DFT results

Compound	Symmetry	System	Functional	Remark	Result
magnesium vanadium sulfide MgV4S8	#216	-	PBEsol	-	volume 17.6 Å³/atom
intermetallic HfCoPtIn	#160	neutral Hf on the Co site (Hf(Co)), 32-atom simulation cell	PBEsol	-	mean outward shift of the defect site's first shell of neighbours 0.110 Å; largest shift of a host atom 0.123 Å
barium palladium phosphide BaPdP	#194	(11-20) facet, 4.2 Å thin film	r2SCAN+SOC	-	computed band gap 0.00 eV
LuAP (AlLuO3)	-	(001) facet, 10.2 Å thin film	PET-OMat-S (machine-learned potential)	-	surface energy 1.62 J/m2
intermetallic Lu2Au2In	#127	Cd-for-Au substitution (Cd(Au)), sublattice concentration 1/12	r2SCAN	-	density of states within about 0.4 eV of the Fermi level 0.498 states/eV per atom
gold copper germanide Au5Cu4Ge	#123	(110) facet, 6.6 Å thin film	r2SCAN	-	work function 4.95 eV
AsCuGeS(11-20) surface	#160	5.7 Å thin film	r2SCAN	-	density of states within about 0.2 eV of the Fermi level 0.356 states/eV per atom
perovskite CrInO3(001) surface	-	10.3 Å thin film	r2SCAN	not the ground state	magnetic moment 0.60 μB/atom